## triclinic Pt3BrCl5 in P1, No. 1
r2SCAN, on the structure from r2SCAN+rVV10, of the electrons alone results
refractive index in r2SCAN: 2.344
birefringence in r2SCAN: 0.576

## sulvanite Cu3NbS4 in P-43m
r2SCAN, on the structure from HSEsol, of the electrons alone, at long wavelengths results
refractive index in r2SCAN: 2.455
birefringence in r2SCAN: 0.000

## orthorhombic strontium lutetium copper selenide (SrLuCuSe3) in Cmcm, No. 63
r2SCAN, on the structure from r2SCAN, of the electrons alone, at long wavelengths results
refractive index in r2SCAN: 2.598
birefringence in r2SCAN: 0.175

## α-Li3BN2
r2SCAN, on the structure from r2SCAN+rVV10, of the electrons alone results
refractive index in r2SCAN: 1.911
birefringence in r2SCAN: 0.060

## chalcopyrite CuBSe2 in I-42d
r2SCAN, on the structure from r2SCAN, of the electrons alone, at long wavelengths results
refractive index in r2SCAN: 2.974
birefringence in r2SCAN: 0.025

## rhombohedral sodium cobalt sulfide (NaCoS2) in R-3m, No. 166
r2SCAN, on the structure from r2SCAN, of the electrons alone, at long wavelengths results
refractive index in r2SCAN: 3.124
birefringence in r2SCAN: 1.112

## tetragonal Ag2SrSiSe4 in I-42m, No. 121
r2SCAN, on the structure from HSE06, of the electrons alone results
refractive index in r2SCAN: 2.565
birefringence in r2SCAN: 0.276

## ZnB2S4 in I-4
r2SCAN, on the structure from r2SCANh, of the electrons alone, at long wavelengths results
refractive index in r2SCAN: 2.472
birefringence in r2SCAN: 0.033

## trigonal cesium zirconium fluoride (Cs2ZrF6) in P-3m1, No. 164
r2SCAN, on the structure from r2SCAN, of the electrons alone results
refractive index in r2SCAN: 1.501
birefringence in r2SCAN: 0.025

## orthorhombic sodium zinc phosphide (NaZnP) in Pnma, No. 62
r2SCAN, on the structure from LAK, of the electrons alone, at long wavelengths results
refractive index in r2SCAN: 3.053
birefringence in r2SCAN: 0.252

## tetragonal zinc beryllium molybdenum nitride (ZnBe2MoN4) in I-4, No. 82
r2SCAN, on the structure from r2SCANh, of the electrons alone, at long wavelengths results
refractive index in r2SCAN: 2.621
birefringence in r2SCAN: 0.025

## triclinic CuRb2P3S9 in P1, No. 1
r2SCAN, on the structure from HSEsol, of the electrons alone, at long wavelengths results
refractive index in r2SCAN: 1.889
birefringence in r2SCAN: 0.191

## ZnBe2Pt2S5 in I-4m2
r2SCAN, on the structure from HSEsol, of the electrons alone, at long wavelengths results
refractive index in r2SCAN: 2.750
birefringence in r2SCAN: 0.015

## orthorhombic zirconium tantalum nitride (ZrTaN3) in Pnma, No. 62
r2SCAN, on the structure from r2SCAN, of the electrons alone, at long wavelengths results
refractive index in r2SCAN: 3.398
birefringence in r2SCAN: 0.264

## Cu4NbS4Cl in C2
r2SCAN, on the structure from r2SCAN+rVV10, of the electrons alone, at long wavelengths results
refractive index in r2SCAN: 2.520
birefringence in r2SCAN: 0.210

## CuPN2 in I-42d
r2SCAN, on the structure from r2SCANh, of the electrons alone, at long wavelengths results
refractive index in r2SCAN: 2.452
birefringence in r2SCAN: 0.032

## orthorhombic HgIBr in P212121, No. 19
r2SCAN, on the structure from r2SCAN+rVV10, of the electrons alone results
refractive index in r2SCAN: 2.146
birefringence in r2SCAN: 0.263

## monoclinic lutetium copper sulfide (LuCu5S4) in C2/c, No. 15
r2SCAN, on the structure from r2SCAN, of the electrons alone results
refractive index in r2SCAN: 3.039
birefringence in r2SCAN: 0.240

## wurtzite AlP
r2SCAN, on the structure from r2SCAN, of the electrons alone results
refractive index in r2SCAN: 2.716
birefringence in r2SCAN: 0.055
measured: AlP (zinc-blende, F-43m): refractive index = 2.99 (at 500 nm)